rhombohedral YC (space group R-3m, rhombohedral), cell parameters taken from YB / DFT-PBEsol / lowest optical phonon frequency at Γ (imaginary shown as negative): -459.7 cm^-1
rhombohedral AuBiTe2 (space group R-3m, rhombohedral) / GAM / lowest optical phonon frequency at Γ (imaginary shown as negative): -29.52 cm^-1
Cu2ZnSiS4 (space group Pc), +2.4% biaxial strain in the (100) plane / DFT-r2SCAN / lowest optical phonon frequency at Γ (imaginary shown as negative): 69.83 cm^-1 / average electronic part of the relative permittivity: 6.734 / n_avg (long-wavelength limit, mean over directions): 2.595
tetragonal Sc3GaAlN5 (space group I4mm, tetragonal), cell parameters taken from Sc3InAlN5 / DFT-HSE06 / lowest optical phonon frequency at Γ (imaginary shown as negative): -133.1 cm^-1
cubic ZrIrCoAl (space group F-43m, cubic), ε_biax = -1.2% in the (001) plane / MACE-MPA-0 (machine-learned potential) / lowest optical phonon frequency at Γ (imaginary shown as negative): 149.1 cm^-1
ZnO, ε_biax = -2% in the (10-10) plane / DFT-PBEsol / lowest optical phonon frequency at Γ (imaginary shown as negative): 84.48 cm^-1
trigonal Sn3S2Se4 (space group P-3m1, trigonal), cell parameters taken from Zr3S2Se4 / DFT (LDA) / lowest optical phonon frequency at Γ (imaginary shown as negative): 22.25 cm^-1
tetragonal Ba2CrO4 (space group I4/mmm, tetragonal), cell parameters taken from Ba2MoO4 / SevenNet-l3i5 (machine-learned potential) / lowest optical phonon frequency at Γ (imaginary shown as negative): -138.5 cm^-1
monoclinic Ag2HgGeS2Te2 (space group C2, monoclinic) / MACE-MPA-0 (machine-learned potential) / lowest optical phonon frequency at Γ (imaginary shown as negative): 23.49 cm^-1
CuBC4N4 (space group P-43m), -4.5% uniaxial strain along [001] / DFT-HSE06 / lowest optical phonon frequency at Γ (imaginary shown as negative): 85.82 cm^-1
orthorhombic ScNi4Al (space group Cmmm, orthorhombic) / DFT-HSE06 / lowest optical phonon frequency at Γ (imaginary shown as negative): 88.53 cm^-1
ZrPd2Ag (space group I4/mmm) / DFT-HSE06 / lowest optical phonon frequency at Γ (imaginary shown as negative): 130.8 cm^-1
BaAgGa3 (space group I4mm), +2.4% biaxial strain in the (001) plane / MACE-MPA-0 (machine-learned potential) / lowest optical phonon frequency at Γ (imaginary shown as negative): 56.28 cm^-1
orthorhombic TiPtAu2 (space group Cmcm, orthorhombic) / SevenNet-0 (machine-learned potential) (remark: doubtful: it relaxed to a cell whose proportions differ from the given one's by over 8%) / lowest optical phonon frequency at Γ (imaginary shown as negative): 18.09 cm^-1
monoclinic InGa3NAs3 (space group Pm, monoclinic), (010)-plane biaxial strain: +3%, cell clamped out of plane / DFT-PBEsol / lowest optical phonon frequency at Γ (imaginary shown as negative): 57.42 cm^-1
inverse Heusler Fe2CoGa / DFT-HSE06 (remark: doubtful: the run may have ended in a false, metastable or unconverged electronic or spin state) / lowest optical phonon frequency at Γ (imaginary shown as negative): 117.5 cm^-1
monoclinic NbP4 (space group C2/c, monoclinic) / PET-MAD-S 1.6 (machine-learned potential) / lowest optical phonon frequency at Γ (imaginary shown as negative): 132.1 cm^-1
Mo3Rh2Co (space group P-6m2) / DFT-r2SCAN / lowest optical phonon frequency at Γ (imaginary shown as negative): 66.17 cm^-1
tetragonal Au4Ag3 (space group I4/mmm, tetragonal) / SevenNet-l3i5 (machine-learned potential) / lowest optical phonon frequency at Γ (imaginary shown as negative): 25.42 cm^-1
hexagonal NbSnS2Se2 (space group P-6m2, hexagonal), pressure: 2 GPa / HSE06+D3(BJ) / lowest optical phonon frequency at Γ (imaginary shown as negative): 31.42 cm^-1
hexagonal AlB2 (space group P6/mmm, hexagonal), under uniaxial strain of -1.2% in the [11-20] direction / DFT (LDA) / lowest optical phonon frequency at Γ (imaginary shown as negative): 302.5 cm^-1
trigonal GaSnSb (space group P-3m1, trigonal), under uniaxial strain of -1.5% in the [1-100] direction / DFT-PBEsol / lowest optical phonon frequency at Γ (imaginary shown as negative): 28.79 cm^-1
Ni7Al (space group I4/mmm), +1.5% biaxial strain in the (100) plane, other dimensions held / DFT-PBEsol / lowest optical phonon frequency at Γ (imaginary shown as negative): 143.4 cm^-1
monoclinic CdMg3ZnS2Te3 (space group Cm, monoclinic), ε_biax = -2.4% in the (001) plane / DFT-PBEsol / lowest optical phonon frequency at Γ (imaginary shown as negative): 34.49 cm^-1